| formula | system | theory | remark | shortest distance from the molecule's C to the surface's Ru [Å] | height of the precursor's Ru above the undisturbed layer's top heavy atom [Å] | net Bader charge of the adsorbed molecule [e] |
|---|---|---|---|---|---|---|
| bare Ru(0001) | tricarbonyl(trimethylenemethane)ruthenium adsorbed on a full inhibitor layer of diethyl sulfide (bound by Et2S → C2H5S* + C2H5*; 2.5 per nm²), less one molecule per cell,, 1.57 nm² cell | r2SCAN+rVV10 | the inhibitors move aside, over an unknown barrier | 1.90 | -1.8 | -1.15 |